[harmonic transition-state theory on optB88-vdW//rev-vdW-DF2] surface reaction AlH(CH3)2Br(ads) + ScBr2(ads) → Al(CH3)2Br(ads) + ScHBr2(ads) on Al/Sc-terminated Al3Sc(111) (remark: the same calculation in rev-vdW-DF2 missed its lab check on barriers; the saddle is only one stage's, and another may be higher; the barrier may be too low, as DFT didn't follow the whole path; DFT didn't follow the whole path): log10 of the forward rate constant in s⁻¹ (200 °C, per site at unit coverages) = 12.8, log10 of the forward rate constant in s⁻¹ (300 °C, per site at unit coverages) = 12.7, log10 of the forward rate constant in s⁻¹ (400 °C, per site at unit coverages) = 12.7, log10 of the backward rate constant in s⁻¹ (300 °C, per site at unit coverages) = 11.6
[harmonic transition-state theory on rev-vdW-DF2] conversion of adsorbed Ru(CH3)F4 and adsorbed hydrogen into adsorbed RuF4 and adsorbed CH4 on Ru(0001) (remark: this method missed its lab check on barriers): log10 of the forward rate constant in s⁻¹ (200 °C, per site at unit coverages) = -2.2, log10 of the forward rate constant in s⁻¹ (300 °C, per site at unit coverages) = 0.6, log10 of the forward rate constant in s⁻¹ (400 °C, per site at unit coverages) = 2.5, log10 of the backward rate constant in s⁻¹ (300 °C, per site at unit coverages) = -1.2
[harmonic transition-state theory on rev-vdW-DF2] reaction Mo(N(CH3)2)2(NH3)* → Mo(N(CH3)2)2(NH2)* + H* on Mo/N-terminated β-Mo2N(001) (remark: this method missed its lab check on barriers; the barrier may be too low, as DFT didn't follow the whole path): log10 of the forward rate constant in s⁻¹ (200 °C) = 5.4, log10 of the forward rate constant in s⁻¹ (300 °C) = 6.6, log10 of the forward rate constant in s⁻¹ (400 °C) = 7.4, log10 of the backward rate constant in s⁻¹ (300 °C, per site at unit coverages) = 2.5
[harmonic transition-state theory on optB88-vdW//rev-vdW-DF2] SiI3(ads) → SiI2(ads) + I(ads) on Si-terminated CoSi2(111) (remark: the same calculation in rev-vdW-DF2 missed its lab check on barriers): log10 of the forward rate constant in s⁻¹ (200 °C) = 11.7, log10 of the forward rate constant in s⁻¹ (300 °C) = 11.8, log10 of the forward rate constant in s⁻¹ (400 °C) = 11.9, log10 of the backward rate constant in s⁻¹ (300 °C, per site at unit coverages) = 8.5
[harmonic transition-state theory on r2SCAN+rVV10//rev-vdW-DF2] Cp(ads) + O(ads) → cyclo[CCHCHCHCH](ads) + OH(ads) on the Mo(110) surface (remark: the same calculation in rev-vdW-DF2 missed its lab check on barriers): log10 of the forward rate constant in s⁻¹ (200 °C, per site at unit coverages) = -2.2, log10 of the forward rate constant in s⁻¹ (300 °C, per site at unit coverages) = 0.4, log10 of the forward rate constant in s⁻¹ (400 °C, per site at unit coverages) = 2.3, log10 of the backward rate constant in s⁻¹ (300 °C, per site at unit coverages) = 7.0
[harmonic transition-state theory on optB88-vdW//rev-vdW-DF2] surface reaction B2* → 2 B* over the Si-terminated (111) plane of NiSi2 (remark: the same calculation in rev-vdW-DF2 missed its lab check on barriers): log10 of the forward rate constant in s⁻¹ (200 °C) = -4.5, log10 of the forward rate constant in s⁻¹ (300 °C) = -1.4, log10 of the forward rate constant in s⁻¹ (400 °C) = 0.7, log10 of the backward rate constant in s⁻¹ (300 °C, per site at unit coverages) = 7.7
[harmonic transition-state theory on optB88-vdW//rev-vdW-DF2] breakdown of Al(CH2CHCH2)(CH3) already adsorbed on Al/Rh-terminated RhAl(110) into Al(CH3)* and CH2CHCH2* (remark: the same calculation in rev-vdW-DF2 missed its lab check on barriers): log10 of the forward rate constant in s⁻¹ (200 °C) = 11.3, log10 of the forward rate constant in s⁻¹ (300 °C) = 11.5, log10 of the forward rate constant in s⁻¹ (400 °C) = 11.7, log10 of the backward rate constant in s⁻¹ (300 °C, per site at unit coverages) = 6.9
[harmonic transition-state theory on r2SCAN+rVV10//rev-vdW-DF2] the reaction TiCpCl3* + Al(CH3)2Cl* → TiCpCl2* + Al(CH3)2Cl2* on Al-terminated γ-TiAl(110) (remark: the same calculation in rev-vdW-DF2 missed its lab check on barriers; the energy of spin polarization is rev-vdW-DF2's; the program warned about an electronic state; a lower minimum lies just before the saddle; only an estimate, as no saddle converged; the slab's lower magnetic state isn't used; further bonds break past the saddle): log10 of the forward rate constant in s⁻¹ (200 °C, per site at unit coverages) = 9.8, log10 of the forward rate constant in s⁻¹ (300 °C, per site at unit coverages) = 10.0, log10 of the forward rate constant in s⁻¹ (400 °C, per site at unit coverages) = 10.2
[harmonic transition-state theory on optB88-vdW//rev-vdW-DF2] the reaction SiClCH2CHCH2* → CH2CHCH2* + SiCl* on Ni-terminated δ-Ni2Si(100) (axes b < a < c) (remark: the same calculation in rev-vdW-DF2 missed its lab check on barriers; the surface itself rearranges): log10 of the forward rate constant in s⁻¹ (200 °C) = 5.9, log10 of the forward rate constant in s⁻¹ (300 °C) = 7.2, log10 of the forward rate constant in s⁻¹ (400 °C) = 8.1, log10 of the backward rate constant in s⁻¹ (300 °C, per site at unit coverages) = 6.9
[harmonic transition-state theory on rev-vdW-DF2] the reaction CH3CH2CH2* → CH3CHCH2* + H* on N-terminated ε-TaN(10-11) (remark: this method missed its lab check on barriers): log10 of the forward rate constant in s⁻¹ (200 °C) = 11.0, log10 of the forward rate constant in s⁻¹ (300 °C) = 11.4, log10 of the forward rate constant in s⁻¹ (400 °C) = 11.7, log10 of the backward rate constant in s⁻¹ (300 °C, per site at unit coverages) = 3.5
[harmonic transition-state theory on r2SCAN+rVV10//rev-vdW-DF2] dissociation of adsorbed WO2Cl into WOCl* and O* on Si-terminated t-WSi2(112) (tetragonal) (remark: the same calculation in rev-vdW-DF2 missed its lab check on barriers; the saddle has no imaginary mode on a rigid slab): log10 of the forward rate constant in s⁻¹ (200 °C) = -1.3, log10 of the forward rate constant in s⁻¹ (300 °C) = 1.2, log10 of the forward rate constant in s⁻¹ (400 °C) = 2.9
[harmonic transition-state theory on RPBE//rev-vdW-DF2] reaction TiCl4* + SiI3* → TiCl3* + SiClI3* on Si-terminated TiSi(210) (axes b < c < a) (remark: an adsorbate has partly split; close to its periodic image, so may depend on the cell's size; only an estimate, as no saddle converged): log10 of the forward rate constant in s⁻¹ (200 °C, per site at unit coverages) = -4.0, log10 of the forward rate constant in s⁻¹ (300 °C, per site at unit coverages) = -1.0, log10 of the forward rate constant in s⁻¹ (400 °C, per site at unit coverages) = 1.1, log10 of the backward rate constant in s⁻¹ (300 °C, per site at unit coverages) = 0.6